## hydrogen-passivated silicon (001) 2×1 surface having SB steps with rebonded edge atoms, reaction SnCl4(g) + H* → SnCl3* + HCl(g) (exchange with a surface group; the two bonds swap partners) at a surface Si atom that is rebonded to a step, 4.73 nm² cell
ωB97M-V//r2SCAN+rVV10 results
remark: not checked against measurements
reaction energy ΔE, separated reactants → separated products: -0.43 eV